* orthorhombic BaBeH2F2 [Pnma]: G₀W₀@r2SCAN (with r2SCAN's spin-orbit coupling added) theoretical smallest direct gap from G0W0 with spin-orbit coupling 7.31 eV, theoretical Eg,dir − Eg (G0W0+SOC) 0.00 eV
* monoclinic LaB3O6 (lanthanum metaborate) [C2/c]: G₀W₀@r2SCAN (with r2SCAN's spin-orbit coupling added) theoretical smallest direct gap from G0W0 with spin-orbit coupling 8.84 eV, theoretical Eg,dir − Eg (G0W0+SOC) 0.05 eV